Calculated properties

PbZrO₄ (I4̄m2, #119)
functional: SCAN0
computed smallest direct gap: 4.208 eV

NbTaCSe₂ (P3m1, #156)
functional: HISS
computed band gap: 0.00 eV